At the r2SCAN+rVV10 on rescaled r2SCAN geometries level, the bound S–vacancy pair, with the vacancy on the Ir site, in IrO₂ (space group P4₂/mnm) (remark: not checked against measurements) shows a log10 of the vacancies per host atom needed to trap half of the S (100 °C) of -72.7, a log10 of the vacancies per host atom needed to trap half of the S (400 °C) of -40.6 and a log10 of the vacancies per host atom needed to trap half of the S (800 °C) of -25.8.
According to DFT (r2SCAN), one sulfur atom captured by a single vacancy in Al (space group Fm3̄m) (remark: not checked against measurements) has a log10 of the vacancies per host atom needed to trap half of the S (100 °C) of -29.8, a log10 of the vacancies per host atom needed to trap half of the S (400 °C) of -17.2 and a log10 of the vacancies per host atom needed to trap half of the S (800 °C) of -11.4.
According to r2SCAN+rVV10 on rescaled r2SCAN geometries, the bound S–vacancy pair, with the vacancy on the Si site, in TaSi₂ (space group P6₂22) (remark: not checked against measurements) has a log10 of the vacancies per host atom needed to trap half of the S (100 °C) of -85.5, a log10 of the vacancies per host atom needed to trap half of the S (400 °C) of -47.4 and a log10 of the vacancies per host atom needed to trap half of the S (800 °C) of -29.7.